Simulation summary

| Compound | Space group | Method | Volume [Å³/atom] |
|---|---|---|---|
| Ti8Co15Si8 | F-43m | r2SCAN | 11.9 |
| WSi₂P₄ | P6₃/mmc, hexagonal | r2SCAN | 19.1 |
| Ba₂Ag₂O₅ | P4₂/m, tetragonal | r2SCAN | 17.1 |
| RhBO₃ | P2₁/m, monoclinic | r2SCAN | 9.7 |
| Ta₇MoN₈ | Imm2, orthorhombic | r2SCAN | 10.7 |
| CsNa₃Li₁₂Ge₄O₁₆ | I4/m, tetragonal | r2SCAN | 11.2 |
| Ca2YRe2Co2Si4 | I-4m2 | r2SCAN | 18.1 |
| TlBaMg₂VO₄(PO₄)₂ | P-3, trigonal | r²SCAN+rVV10 | 12.7 |
| LaSc₇In₈F₄₈ | R-3, rhombohedral | r²SCAN0 | 16.0 |
| BaSn₂TeSe₂ | P-3m1, trigonal | r²SCAN+rVV10 | 31.7 |
| InAl3Te6 | P31 | r2SCAN | 33.9 |
| LiOCN | R3m, rhombohedral | r2SCAN | 10.8 |
| La₂CdTe₄ | Fd-3m, cubic | r²SCAN+rVV10 | 39.0 |
| Lu₃TiO₆ | Ia-3, cubic | r²SCAN+U | 13.2 |
| Sr₆Pb₇Mn₁₃O₃₉ | P1, triclinic | HSE06 | 11.2 |
| RbBaTaO₄ | P4/nmm, tetragonal | r²SCAN+rVV10 | 16.1 |
| Ta3AlC | Cmcm | r2SCAN | 14.8 |
| Zn₂InAl₃Se₈ | C2, monoclinic | r²SCAN+rVV10 | 24.4 |
| NiBe₇Zn₄ | R-3m, rhombohedral | r2SCAN | 9.9 |
| AlV₂O₆F·2H₂O | C2/m, monoclinic | r²SCAN+rVV10 | 9.8 |
| Ag2Si2O5 | Ccc2 | r2SCAN | 14.5 |
| K₂Dy₂Cu₄Sc₂S₉ | C2/m, monoclinic | r2SCAN | 20.1 |
| Rb₂Ba₄Mn₅TeO₁₈ | R-3m, rhombohedral | r²SCAN+U | 13.3 |
| Zr₂MnAl₃ | R-3m, rhombohedral | r2SCAN | 17.5 |